At the DFT (r2SCAN) level, zirconium disulfide (ZrS2) in Pca21, #29 (+1.5% uniaxial strain along [100]) shows an electron effective mass m* of 0.79 m₀. According to RPBE, Au3 Rb3 Sb2 in R-3m, #166 (remark: doubtful) has an electron effective mass m* of 0.39 m₀. According to PBE+D3, CuCNSe in R3m (on the lattice of CuCNS) has an electron effective mass m* of 1.09 m₀. According to TPSS, Al4 As3 P1 in P3m1, #156 has an electron effective mass m* of 0.35 m₀. At the DFT (r2SCAN) level, Br3 Cl3 Cs3 K1 Rb2 in Cmm2, #35 shows an electron effective mass m* of 0.35 m₀. According to DFT (PBE), Hf2 O8 Si1 Sn1 in I-4m2, #119 has an electron effective mass m* of 0.58 m₀. At the DFT (PBEsol) level, Ba1 Hf4 O12 Pb1 Sr2 in I4/mmm, #139 (+1% biaxial strain in the (001) plane, other dimensions held) shows an electron effective mass m* of 0.77 m₀. According to DFT (LDA), Mg1 O5 Zn4 in I-4m2, #119 (-4.5% biaxial strain in the (100) plane) has an electron effective mass m* of 0.17 m₀. According to DFT (r2SCAN), Al2 Ga1 In1 O6 in R3, #146 (+1.6% biaxial strain in the (0001) plane) has an electron effective mass m* of 0.29 m₀. At the PBE+D3(BJ) level, In6Ga2Se5S3 in Pm (-2.4% biaxial strain in the (001) plane) shows an electron effective mass m* of 0.14 m₀. At the PBEsol+D3(BJ) level, wurtzite aluminum nitride (+1% uniaxial strain along [0001], other dimensions held) shows an electron effective mass m* of 0.30 m₀. At the LAK level, BaMgTe2O7 in Ama2 (-3% uniaxial strain along [100]) shows an electron effective mass m* of 0.97 m₀. According to PBE+D3(BJ), O2 Sn1 Zn1 in P21/m, #11 has an electron effective mass m* of 0.39 m₀. According to GLLB-SC, Ge3 Hf1 O8 in Immm, #71 (-0.75% uniaxial strain along [010]) has an electron effective mass m* of 0.32 m₀. According to DFT (PBE), KNa2AuO2 in Imm2 (remark: doubtful: the gap is so narrow that the bands may be inverted) has an electron effective mass m* of 0.34 m₀. At the r2SCAN+rVV10 level, Ba1 Hf1 O6 Pb1 Zr1 in P4mm, #99 (at 5 GPa) (remark: doubtful) shows an electron effective mass m* of 0.81 m₀. According to AM05, Al1 In1 N2 in P3m1, #156 has an electron effective mass m* of 0.14 m₀. According to DFT (PBE), Hf1 O8 Ti3 in Cm, #8 has an electron effective mass m* of 0.71 m₀. According to DFT (PBEsol), Bi2 Cl1 La1 O4 in P4/mmm, #123 has an electron effective mass m* of 0.27 m₀. At the DFT (PBEsol) level, Ge5 N8 Sn1 in R-3m, #166 (-1.6% biaxial strain in the (11-20) plane) shows an electron effective mass m* of 0.24 m₀. At the DFT (PBEsol) level, PbCd2Te3 in P3m1 shows an electron effective mass m* of 0.18 m₀. At the DFT (PBEsol) level, Cd1 Mg3 O8 Sn2 in Imm2, #44 (+1.5% shear strain between [010] and [100]) shows an electron effective mass m* of 0.26 m₀. At the DFT (r2SCAN) level, a sheet of Sb2 Se2 Te1 (+0.75% uniaxial strain in its plane, at right angles to a shortest lattice vector) shows an electron effective mass m* of 0.12 m₀. According to DFT (PBEsol), a sheet of Ga1 In2 Se3 (-1% uniaxial strain along a shortest lattice vector) has an electron effective mass m* of 0.17 m₀. At the TASK level, B2 Ga1 N2 P1 in P3m1, #156 (at 15 GPa) shows an electron effective mass m* of 0.38 m₀. At the DFT (PBEsol) level, Na2O in Fm-3m (+1.5% shear strain between [001] and [110]) shows an electron effective mass m* of 0.32 m₀. At the DFT (PBE) level, La1 N2 O1 Ta1 in Fmmm, #69 (+1% uniaxial strain along [010]) (remark: doubtful) shows an electron effective mass m* of 0.37 m₀. At the DFT (PBEsol) level, Cd1 Ga4 O8 Sn1 in F-43m, #216 shows an electron effective mass m* of 0.65 m₀. According to PBEsol+U, O6 Pb2 Sn1 Zr1 in R3m, #160 has an electron effective mass m* of 0.35 m₀. According to mBJ, Ga1 In4 N5 in R3m, #160 has an electron effective mass m* of 0.09 m₀. According to r2SCAN+rVV10, As1 Br1 Mg2 in R3m, #160 has an electron effective mass m* of 0.18 m₀. According to DFT (PBEsol), GeSiN2O in Cc (+2% uniaxial strain along [010], other dimensions held) has an electron effective mass m* of 0.42 m₀.